[r2SCAN+rVV10] La2BiS (space group R-3m): optical dielectric constant (real part, 633 nm) = 6.7, ε_2 at 633 nm = 5.5
[r2SCAN] ZrSiP2 (space group Pm): optical dielectric constant (real part, 633 nm) = 16, ε_2 at 633 nm = 12
[r2SCAN] YPt₅Ge₂ (space group Immm): optical dielectric constant (real part, 633 nm) = 0.92, ε_2 at 633 nm = 24
[r2SCAN] BaNi3Ge2 (space group P63/mmc): optical dielectric constant (real part, 633 nm) = -1.3, ε_2 at 633 nm = 11
[r2SCAN] Sc₂Co₃Rh (space group P6₃/mmc): optical dielectric constant (real part, 633 nm) = 2.8, ε_2 at 633 nm = 24
[r2SCAN] 6H-barium ruthenate (space group P6₃/mmc): optical dielectric constant (real part, 633 nm) = 3.4, ε_2 at 633 nm = 1.2
[r2SCAN] SrRhCu₂ (space group R3m): optical dielectric constant (real part, 633 nm) = 0.19, ε_2 at 633 nm = 16
[r2SCAN] CrNi₂Rh₅ (space group I4/mmm): optical dielectric constant (real part, 633 nm) = -24, ε_2 at 633 nm = 36
[r2SCAN] MgRhPt₂B (space group P4/mmm): optical dielectric constant (real part, 633 nm) = 1.6, ε_2 at 633 nm = 30
[r2SCAN] RhIrAl₂ (space group P4/mmm): optical dielectric constant (real part, 633 nm) = 1.2, ε_2 at 633 nm = 15
[r2SCAN] Sc3Cu3Zn8 (space group Immm): optical dielectric constant (real part, 633 nm) = -10, ε_2 at 633 nm = 15
[r2SCAN] Mg₃AuN (space group Pm3̄m): optical dielectric constant (real part, 633 nm) = -11, ε_2 at 633 nm = 9.4
[r2SCAN] B19′ ZrCu: optical dielectric constant (real part, 633 nm) = -6.8, ε_2 at 633 nm = 18
[r2SCAN] CaNi₂In (space group Pmma): optical dielectric constant (real part, 633 nm) = -6.7, ε_2 at 633 nm = 17
[r2SCAN] HoAu₃Al₇ (space group R3̄c): optical dielectric constant (real part, 633 nm) = 8.4, ε_2 at 633 nm = 33
[r2SCAN] L12 HfIr₃: optical dielectric constant (real part, 633 nm) = 3.4, ε_2 at 633 nm = 22